| compound | space group | case | method | result |
|---|---|---|---|---|
| bismuth niobate | P-1, triclinic | - | r2SCAN meta-GGA | electron effective mass in a direction tilted 22 degrees from the perpendicular to the ab plane 1.1 m0; conduction-band effective mass at 4° to the b direction 2.1 m0; conduction-band effective mass 21° off the bc-plane normal 2.8 m0 |
| Ag1 Br5 Mn1 Tl1 | C2/c, monoclinic | - | r2SCAN+U+rVV10 | volume 30.2 Å^3/atom |
| Cl1 Mg1 S2 Sb1 | C2/m, monoclinic | - | r2SCAN+rVV10 | formation energy per atom -1.18 eV atom⁻¹ |
| F2 Li1 O2 Ta1 | P21/c, monoclinic | - | r2SCAN meta-GGA | volume 11.3 Å^3/atom |
| Pd1 Sc1 Sn4 | I4/mcm, tetragonal | - | r2SCAN meta-GGA | imaginary dielectric function ε_2 (interband only) at 3 eV 17; imaginary dielectric function ε_2 (interband only) at 5 eV 6.6 |
| Nb2C | Pnnm | - | r2SCAN meta-GGA | imaginary dielectric function ε_2 (interband only) at 3 eV 17; imaginary dielectric function ε_2 (interband only) at 5 eV 12 |
| O8 S2 Tc1 | C2/c, monoclinic | - | r2SCAN+rVV10 | average net Bader charge per Tc atom 2.18 e; average net Bader charge per S atom 4.00 e; average net Bader charge per O atom -1.27 e |
| F6 Na1 Rb2 Yb1 | R-3, rhombohedral | - | r2SCAN meta-GGA | average Bader volume of Rb 25.3 Å3; average Bader volume of Na 7.7 Å3; average Bader volume of Yb 11.8 Å3; average Bader volume of F 16.4 Å3 |
| Ag1 S2 Sc1 | R3m, rhombohedral | - | r2SCAN meta-GGA | m_e* 0.84 m0 |
| SrLa4Te5 | C2/m | - | r2SCAN+rVV10 | formation energy per atom -1.86 eV atom⁻¹ |
| Co2GaGe2 | C2/c | - | r2SCAN meta-GGA | g(E_F) 0.28 per eV per atom |
| Sc4O5 | I4/m | - | r2SCAN meta-GGA | modulus of elasticity in shear 103 GPa; modulus of elasticity 258 GPa; Poisson's coefficient ν 0.25; ρ 4.13 g/cm3; incompressibility K 170 GPa; universal elastic anisotropy index 0.22 |
| Ba2 S1 | P4/nmm, tetragonal | - | r2SCAN+rVV10 | formation energy per atom -1.57 eV atom⁻¹ |
| Hf2 Ni2 Sn1 | P42/mnm, tetragonal | tin-119 Mössbauer spectra | r2SCAN meta-GGA | Sn Mössbauer isomer shift with respect to CaSnO3 or SnO2 1.48 mm/s; Mössbauer quadrupole splitting of tin -0.94 mm/s; EFG V_zz (Sn) 11.3 ×10²¹ V/m²; asymmetry parameter η of the Sn EFG tensor 0.00 |
| Cl8 H2 Ir1 Na1 | C2/m, monoclinic | - | HSE06 hybrid DFT | calculated E_gap 1.27 eV |
| N1 Sn1 Sr3 | P-1, triclinic | tin-119 Mössbauer spectra | r2SCAN+rVV10 | Sn Mössbauer isomer shift with respect to CaSnO3 or SnO2 1.89 mm/s; Mössbauer quadrupole splitting of tin -1.44 mm/s; EFG V_zz (Sn) 15.8 ×10²¹ V/m²; asymmetry parameter η of the Sn EFG tensor 0.80 |
| Ca3 Si7 Sr2 | P-62m, hexagonal | - | r2SCAN meta-GGA | unscreened Drude plasma energy 2.49 eV; minimum unscreened plasma energy over polarizations 1.14 eV; energy of the lowest plasmon mode 13.36 eV; solar absorptance α_s (opaque) 58 %; T_vis of a 10 nm film 37 %; hyperbolic bandwidth 0.21 eV |
| RbBe2F5 | C2 | - | r2SCAN meta-GGA | EFG V_zz (Rb) 4.67 ×10²¹ V/m²; asymmetry parameter η of the Rb EFG tensor 0.11; Rb NQCC (absolute value) 15.1 MHz; highest nuclear quadrupole resonance frequency of rubidium 7.55 MHz; EFG V_zz (Be) -0.36 ×10²¹ V/m²; asymmetry parameter η of the Be EFG tensor 0.12 |
| Gd4Ni6Al23 | C2/m | - | r2SCAN meta-GGA | 3p orbital population per Al atom (occupied states) 2.2; band center ε_3p − E_F of occupied Al states -3.80 eV |
| Y2MgRu3 | P63/mmc | - | r2SCAN meta-GGA | EFG V_zz (Ru) 3.17 ×10²¹ V/m²; asymmetry parameter η of the Ru EFG tensor 0.99; Ru NQCC (absolute value) 35.2 MHz; highest nuclear quadrupole resonance frequency of ruthenium 9.33 MHz |
| C16H13Cl2P | P-1 | - | HSE06 hybrid DFT | calculated E_gap 2.78 eV |
| Bi1 Fe1 O6 Sr1 Ti1 | R3, rhombohedral | - | r2SCAN+U shifted to the HSE06 gap | long-wavelength limit of the optical refractive index n_∞ 2.29; ε_∞ 5.26; refractive index at 589 nm 2.39; static electronic birefringence 0.070; birefringence Δn at 589 nm 0.088; constringence 17 |
| RbLaCdTe3 | Cmcm | - | r2SCAN+rVV10 | average Bader volume of Rb 29.8 Å3; average Bader volume of La 23.4 Å3; average Bader volume of Cd 23.0 Å3; average Bader volume of Te 49.4 Å3 |
| Ca3Au2Pb3 | P-62m | - | r2SCAN meta-GGA | Fermi-level DOS projected onto Ca 3d orbitals (per eV per Ca atom) 0.38; Fermi-level DOS projected onto Au 5d orbitals (per eV per Au atom) 0.035; Fermi-level DOS projected onto Pb 6s orbitals (per eV per Pb atom) 0.044; Fermi-level DOS projected onto Pb 6p orbitals (per eV per Pb atom) 0.47 |